First-principles data

[DFT (r2SCAN)] rhombohedral Au₄MgY₂Ca (space group R3̄m): Re(ε) at 633 nm = -7.0, dielectric loss factor ε″ at 633 nm wavelength = 5.9
[DFT (r2SCAN)] SrCu2Au10 (space group Fmmm): Re(ε) at 633 nm = -10, dielectric loss factor ε″ at 633 nm wavelength = 9.9
[DFT (r2SCAN)] tetragonal Rh₆TiGe (space group P4/mmm): Re(ε) at 633 nm = -1.1, dielectric loss factor ε″ at 633 nm wavelength = 48
[DFT (r2SCAN)] tetragonal CuPd₄Fe₃ (space group I4/mmm): Re(ε) at 633 nm = -6.2, dielectric loss factor ε″ at 633 nm wavelength = 24